With DFT (LDA), we obtain for the (0001) surface of 4H-germanium (hydrogen-terminated film, 20.0 Å thick) a surface energy referenced to the bulk and molecular H2 of 0.148 J/m2.
With rSCAN, we obtain for the (110) surface of 3C-SiC (space group F-43m) (9.2 Å film, hydrogen-capped) (remark: doubtful: it includes the strain energy of another functional's geometry) a surface energy referenced to the bulk and molecular H2 of -0.089 J/m2.
Calculations on the (010) surface of ordered Si0.75Ge0.25 (space group Cc) (hydrogen-terminated film, 6.7 Å thick) with DFT-PBE yield a surface energy referenced to the bulk and molecular H2 of 0.110 J/m2.
With DFT-r2SCAN, we obtain for the (11-20) surface of ordered Si0.5Ge0.5 (space group P3m1) (hydrogen-terminated film, 7.9 Å thick) a surface energy referenced to the bulk and molecular H2 of 0.214 J/m2.
With DFT-PBE, we obtain for the (001) surface of GeSi2 (space group C2/c) (16.2 Å film, hydrogen-capped) a surface energy referenced to the bulk and molecular H2 of 0.157 J/m2.
With DFT-r2SCAN, we obtain for the (001) surface of ordered Si0.5Sn0.5 (space group Pmma) (hydrogen-terminated film, 6.1 Å thick) a surface energy referenced to the bulk and molecular H2 of 0.915 J/m2.
With PET-OMAD-S (machine-learned potential), we obtain for the (001) surface of α-tin (hydrogen-terminated film, 8.3 Å thick) a surface energy referenced to the bulk and molecular H2 of 0.642 J/m2.
Calculations on the (001) surface of silicon (space group Ia-3) (hydrogen-terminated film, 6.7 Å thick) with DFT-r2SCAN yield a surface energy referenced to the bulk and molecular H2 of 0.022 J/m2.